crystal, symmetry, theory, result
Ca6InGa2, Immm, r2SCAN, magnetisation μ0M 0.016 T; spin polarisation at the Fermi level 27 %
Ca6InAl2, Immm, r2SCAN, magnetisation μ0M 0.030 T; spin polarisation at the Fermi level 39 %
Sr6ZnAl2, Immm, r2SCAN, magnetisation μ0M 0.021 T; spin polarisation at the Fermi level -27 %
CsYb3Se4, P63/mmc, r²SCAN+rVV10, magnetisation μ0M 0.052 T; spin polarisation at the Fermi level -100 %
Rb6KO4, P63mc, r²SCAN+rVV10, magnetisation μ0M 0.045 T; spin polarisation at the Fermi level -100 %
Rb3BaAc2O6, C2/m, r2SCAN, magnetisation μ0M 0.045 T; spin polarisation at the Fermi level -99 %
Ga2PaCl8, C2/m, r²SCAN+rVV10, magnetisation μ0M 0.038 T
Cr2Ni9Pd, P4/mmm, r2SCAN, magnetisation μ0M 0.38 T; spin polarisation at the Fermi level -38 %
TiNbMn4, R3m, r2SCAN, magnetisation μ0M 0.55 T; spin polarisation at the Fermi level -9 %
NaCa2PuBr8, P2/m, r²SCAN+U, magnetisation μ0M 0.15 T
KFe(HSO4)(SO4)·2H2O, P1, r²SCAN+U, magnetisation μ0M 0.22 T
KNa4Pd3F12, Im-3, r2SCAN, magnetisation μ0M 0.043 T; spin polarisation at the Fermi level -100 %